{"formula": "M-type LuTaO₄", "case": "Pd incorporated on the Lu sublattice, site fraction 1/4", "xc": "DFT-r2SCAN", "net spin magnetization integrated over the cell [μB]": 1, "highest spin magnetic moment among all atomic sites [μB]": 0.575}
{"formula": "ScPdIn2", "sg": "Cmcm", "xc": "DFT (LDA)", "N(E) within ~0.2 eV of EF [states/eV per atom]": 0.450}
{"formula": "UAsTe", "sg": "P4/nmm", "case": "P substituting for Te, 1 in 8", "xc": "DFT-PBEsol", "lattice parameter a [Å]": 4.035, "cell parameter along the c axis [Å]": 8.613, "mean dopant–neighbour distance over the 5 closest atoms [Å]": 2.949, "relative change in volume per atom [%]": -2.279}
{"formula": "Pd5Au2Zn2", "sg": "C2/m", "case": "(100) surface, 11.2 Å film", "xc": "PET-OMAD-S (machine-learned potential)", "surface energy γ [J m-2]": 1.55}
{"formula": "Ba2 S3 Sr1 (010) surface", "sg": "Immm", "case": "slab thickness = 9.3 Å", "xc": "HSEsol+SOC", "calculated minimum vertical band gap [eV]": 3.064}
{"formula": "Hg3 Pb1 Se4", "sg": "Pmn2₁", "xc": "vdW-DF2", "hole effective mass (harmonic mean over directions) [m_0]": 0.977}
{"formula": "Co2 Rh1 Sc3", "sg": "P4/mmm", "xc": "DFT-r2SCAN", "volume [Å3/atom]": 15.8}
{"formula": "Cu1 Mg1 Sc1 Zn1 (110) surface", "sg": "F4̄3m", "case": "slab thickness = 9.0 Å", "xc": "DFT-r2SCAN", "mean NN distance [Å]": 2.686, "extent of the slab's atomic coordinates along the surface normal [Å]": 7.102, "shortest nearest-neighbor distance [Å]": 2.629}
{"formula": "RbSrSb", "sg": "P4/nmm", "xc": "r2SCAN+D4", "volume [Å3/atom]": 45.6}
{"formula": "Zr6IrTe2", "sg": "P31m", "case": "Ti substituting for Zr (14-fold site), 1 in 18", "xc": "DFT-PBEsol", "N(E) within ~0.4 eV of EF [states/eV per atom]": 0.724}
{"formula": "S2 Se4 Sn2 Ti1", "sg": "Cm", "case": "P incorporated on the Se sublattice (site 1 of 4), site fraction 1/12", "xc": "HSE06+D3(BJ)", "remark": "doubtful: it includes the strain energy of another functional's geometry", "substitution energy [eV]": 2.18}
{"formula": "Mo1 Nb2 Zn1 (110) surface", "sg": "P4/mmm", "case": "slab thickness = 11.5 Å", "xc": "DFT-PBEsol", "N(E) within ~0.2 eV of EF [states/eV per atom]": 0.770}